Calculated properties

BeZnGe2As4 (I-42m) | PET-OMAD-S (machine-learned potential) | volume 21 Å³/atom
scheelite-type calcium wolframate | MS1 | calculated smallest direct gap 4.363 eV